Simulation summary

| formula | system | theory | remark | result |
|---|---|---|---|---|
| gaseous CH3C(CH2)(CH3)SH | - | ωB97M-V//ωB97X-D3(BJ) | not checked against measurements | adiabatic ionization energy (the cation is rearranged) 6.13 eV |
| gaseous GaH2(NMe2) | name: (dimethylamido)dihydridogallium | ωB97M-V//ωB97X-D3(BJ) | not checked against measurements | adiabatic ionization energy 7.87 eV |
| gaseous InPh | name: phenylindium | ωB97M-V//ωB97X-D3(BJ) | not checked against measurements | adiabatic ionization energy 7.35 eV |
| gaseous RuF3 | name: ruthenium trifluoride | r2SCAN-D4//ωB97X-D3(BJ) | not checked against measurements; a ground state's spin is unsure | adiabatic ionization energy 10.34 eV |
| gaseous SnH(NHMe2) | name: (dimethylamine)hydridotin | ωB97M-V//ωB97X-D3(BJ) | not checked against measurements | adiabatic ionization energy 5.88 eV |
| gaseous CHF2CFCH2F | - | ωB97M-V//ωB97X-D3(BJ) | not checked against measurements | adiabatic ionization energy 8.62 eV |
| gaseous [GaI3]2 | name: gallium triiodide dimer | B2GP-PLYP-D3(BJ)//ωB97X-D3(BJ) | not checked against measurements | adiabatic ionization energy (the cation is rearranged) 8.37 eV; adiabatic electron affinity (the anion is rearranged) 2.59 eV |
| gaseous BFBr | name: bromofluoroboron | CCSD(T)//ωB97X-D3(BJ) | - | adiabatic ionization energy 7.68 eV |
| gaseous GeMe2(OCH2CF3) | name: dimethyl(2,2,2-trifluoroethoxo)germanium | ωB97M-V//ωB97X-D3(BJ) | not checked against measurements | adiabatic ionization energy 6.38 eV |
| gaseous SeH(iPr) | name: hydrido(isopropyl)selenium | CCSD(T)//ωB97X-D3(BJ) | not checked against measurements | adiabatic ionization energy 8.69 eV |
| gaseous ZnMe(NHMe2) | name: (dimethylamine)(methyl)zinc | ωB97M-V//ωB97X-D3(BJ) | not checked against measurements | adiabatic ionization energy 4.74 eV |
| gaseous NiCl2(SMe2) | name: dichloro(dimethyl sulfide)nickel | ωB97M-V//ωB97X-D3(BJ) | not checked against measurements; a ground state's spin is unsure; spin-contaminated | adiabatic ionization energy 9.31 eV |
| gaseous BBrI | name: bromoiodoboron | r2SCAN-D4//ωB97X-D3(BJ) | - | adiabatic ionization energy 7.06 eV |
| gaseous H3PO3 | name: phosphonic acid | PBE0-D3(BJ)//ωB97X-D3(BJ) | not checked against measurements | adiabatic ionization energy 10.51 eV |
| gaseous RuEt(CO) | name: carbonyl(ethyl)ruthenium | B2GP-PLYP-D3(BJ)//ωB97X-D3(BJ) | not checked against measurements; a ground state's spin is unsure | adiabatic ionization energy (the cation is rearranged) 6.98 eV; adiabatic electron affinity 1.29 eV; anion vertical detachment energy 1.29 eV |
| gaseous Al(iPr)Cl | name: chloro(isopropyl)aluminium | PBE0-D3(BJ)//ωB97X-D3(BJ) | - | adiabatic ionization energy 6.83 eV |
| gaseous BCl2(NMe2) | name: dichloro(dimethylamino)borane | r2SCAN-D4//ωB97X-D3(BJ) | not checked against measurements | adiabatic ionization energy 8.83 eV |
| gaseous MoCl2I | name: dichloroiodomolybdenum | B2GP-PLYP-D3(BJ)//ωB97X-D3(BJ) | not checked against measurements | adiabatic ionization energy 8.49 eV; adiabatic electron affinity 2.55 eV |
| gaseous Rh(PF3)2 | name: bis(trifluorophosphine)rhodium | ωB97M-V//ωB97X-D3(BJ) | not checked against measurements | adiabatic ionization energy 7.50 eV; vertical electron affinity 1.68 eV; adiabatic electron affinity 2.42 eV; anion vertical detachment energy 3.13 eV |
| gaseous Mg(NEt2) | name: (diethylamido)magnesium | ωB97M-V//ωB97X-D3(BJ) | not checked against measurements | adiabatic ionization energy (the cation is rearranged) 6.45 eV |
| gaseous Fe(CO)3(NMe3) | name: tricarbonyl(trimethylamine)iron | PBE0-D3(BJ)//ωB97X-D3(BJ) | not checked against measurements; a ground state's spin is unsure | adiabatic ionization energy 6.31 eV |
| gaseous NiCl2(NHMe2) | name: dichloro(dimethylamine)nickel | PBE0-D3(BJ)//ωB97X-D3(BJ) | not checked against measurements; a ground state's spin is unsure | adiabatic ionization energy (the cation is in loosely held pieces) 9.17 eV |
| gaseous H2S | name: hydrogen sulfide | PBE0-D3(BJ)//ωB97X-D3(BJ) | not checked against measurements | adiabatic ionization energy 10.31 eV |
| gaseous PtO | name: platinum monoxide | ωB97M-V//ωB97X-D3(BJ) | may be wrong, to judge by measurements | adiabatic ionization energy 9.63 eV |